Simulation summary

CaFe2S4 (space group I4/m) / HSE06 (remark: without LO-TO splitting) / highest optical phonon frequency at Γ: 393 cm^-1